Simulation summary

## CdBe3Se2Te2 (R3m)
hybrid DFT (HSE06) results
calculated bandgap: 2.72 eV

## rhombohedral Zr2OsCo (R-3m), +1.5% isotropic strain within the (110) plane
PBEsol+DMFT results
remark: not the ground state
largest lasting magnetic moment of any d shell in the paramagnetic regime: 0.731 μB
highest instantaneous on-site magnetic moment of the d electrons: 1.553 μB
quasiparticle mass renormalisation: 2.048

## kesterite Cu2ZnGeTe4, +1% strain applied along the [001] axis
HSE12 results
calculated bandgap: 0.79 eV

## monoclinic FeCoPd4Ni5 (Cm), +1.5% isotropic strain within the (001) plane
DFT (r2SCAN) results
total magnetic moment per atom: 0.92 μB/atom